Computed values

SiGeC₂ (Ama2, orthorhombic) | PBEsol | E_form 0.80 eV atom⁻¹
InNi₅ (P6̄2m, hexagonal) | HSE06 | calculated band gap 0.00 eV
Cd₂RbBO₃Br₂ (R32, rhombohedral) | r2SCAN | electron effective mass 0.48 m₀
Ti3Cu3SiGe2 (P-62m), on the lattice of Sc3Cu3SiGe2 | LDA | calculated band gap 0.00 eV
MnTe₂ (P3̄m1, trigonal) | rVV10 | elastic stiffness constant C12 20.53 GPa | elastic stiffness constant C13 26.39 GPa | elastic stiffness constant C33 42.83 GPa | elastic stiffness constant C44 12.18 GPa | maximum spin magnetic moment on a single atom 3.317 μ_B | isotropic Poisson ratio (VRH) 0.319; vs experiment: MnTe2 (cubic, Pa-3): ordered moment 5 μB (for Mn, 4.2 K)
Nb₂SnSrO₈ (C2/m, monoclinic) | HSE06+BSE | lowest direct exciton binding energy 1.680 eV | photon energy of the first optically allowed exciton resonance 4.359 eV | refractive index at 589 nm including excitonic effects 1.865
GaMnGe (P4/nmm, tetragonal), shear strain of +0.75% between the [110] and [001] directions | r2SCAN | average DOS within approximately ±0.2 eV of the Fermi level 0.507 states/eV per atom | spin polarization near the Fermi level -23.95 % | maximum spin magnetic moment on a single atom 3.314 μ_B | E_strain 0.173 meV per atom | stress in shear 0.472 GPa; vs experiment: unstrained GaMnGe (Cu2Sb type, P4/nmm): ordered moment 1.66 μB (for Mn, M(I) site)
TaNb₅C₃N₃ (P3m1, trigonal) | TPSS | calculated band gap 0.00 eV
Ni₂Ir₂V (C2/m, monoclinic) | PBEsol | bulk modulus B0 295 GPa
InGa2AlSb4 (Amm2) | PET-OMat-S (machine-learned potential) | Voigt–Reuss–Hill shear modulus 24.21 GPa | E_Hill 61.15 GPa | isotropic Poisson ratio (VRH) 0.263 | estimated Vickers hardness (empirical correlation) 3.656 GPa | longitudinal sound speed in the polycrystalline material 3.867 km s⁻¹ | S-wave velocity of the polycrystalline material 2.193 km s⁻¹
RuW₃NbC₅ (P3m1, trigonal) | LDA | average DOS within approximately ±0.2 eV of the Fermi level 0.279 states/eV per atom
Hf₂N₂Te (Immm, orthorhombic) | TASK (remark: doubtful) | electron effective mass 0.40 m₀
InBPSb (R3m, rhombohedral) | HSE06 | calculated band gap 1.07 eV
Cu₂Ba₂STeSe (Cm, monoclinic), biaxial ε∥ = -1%, (001) plane | r2SCAN | E_strain 1.193 meV per atom | mean biaxial stress (tension positive) -0.746 GPa
Ir₃Cr (Pm3̄m, cubic), biaxial ε∥ = -1.5%, (110) plane | LAK | average DOS within approximately ±0.2 eV of the Fermi level 0.617 states/eV per atom | average vF 6.191 10⁵ m/s | spin polarization near the Fermi level 43.41 % | maximum spin magnetic moment on a single atom 2.565 μ_B
Pt₅S₃Se₅Te₂ (P3m1, trigonal), pressurized to 6 GPa | HSE06+D3(BJ) | atomic volume 17.8 Å^3/atom
In₂Ti₆O (P4/mmm, tetragonal) | r2SCAN | average DOS within approximately ±0.2 eV of the Fermi level 1.107 states/eV per atom
Ga₄TiHf₃Sb₄ (I4mm, tetragonal) | r2SCAN | average DOS within approximately ±0.4 eV of the Fermi level 0.693 states/eV per atom | max. Γ phonon freq. (computed cell) 213.0 cm⁻¹ | energy of mixing ΔE_mix (reference states: TiGaSb and HfGaSb, both in space group P4/nmm) 7.735 meV per atom
GaAl₄InN₆ (Cm, monoclinic) | PBEsol | bulk modulus B0 187 GPa
Rb₂TeBr₄I₂ (C2/m, monoclinic) | r2SCAN | average distance from the Rb site to its 5 nearest neighbors 3.652 Å
Al₂GaLa₂Ge (P6̄m2, hexagonal), biaxial ε∥ = +0.5%, (0001) plane | HSE06 | lowest ω_opt(Γ) (< 0 if imaginary) 37.74 cm⁻¹
LiSrCuClF5 (P1) | HISS (remark: doubtful) | hole effective mass (harmonic mean over directions) 5.221 m₀
Zn₃HgCd₂Se₆ (P3m1, trigonal), in the unit cell of Cd₂HgZn₃S₆ | revPBE0 | calculated band gap 2.34 eV
Au₃Ag₃Pt₂ (Fmmm, orthorhombic) | HSE12 | average DOS within approximately ±0.4 eV of the Fermi level 0.233 states/eV per atom | max. Γ phonon freq. (computed cell) 177.1 cm⁻¹